Calculated properties

formula  space group  case  functional  remark  calculated band gap [eV]  experiment
CoPdGe2(1 0 0) surface  Pmn21  8.5 Å thick film  DFT-PBE  -  0.00  -
Sr2MnO4(0 0 1) surface  I4/mmm  18.8 Å thick film  AM05  not the ground state  0.00  -
Sc2BiAlO6  R3  -  r2SCANh  -  3.60  -
ordered Si1.5Ge0.5C(1 1 0) surface  C2221  13.6 Å thick film  DFT-PBE  -  0.57  -
WSiC2  P3m1  -  optB86b-vdW  -  0.00  -
KInTe2  I4/mcm  -  HSE06@PBE  -  1.70  -
Ga3AlAs4  P3m1  (11-20) surface, 4.0 Å film  HSE06@PBE  -  2.55  Ga0.75Al0.25As (alloy, F-43m): band gap 1.81 eV (film, 300 K, direct, reflectivity)
HfZr2N3(0 1 0) surface  Pmmn  9.2 Å thick film  DFT-PBE  -  0.00  -